DFT results

compound & symmetry & case & functional & result \\
\hline
Ga3NAs2 & Imm2, #44 & - & optB88-vdW & near-Fermi-level density of states (DOS, window half-width ≈ 0.2 eV) 0.037 states/eV per atom \\
AlSb & P4_2/mnm, #136 & -1% [110] uniaxial strain & r²SCAN & average strain perpendicular to the loading direction 0.306 % \\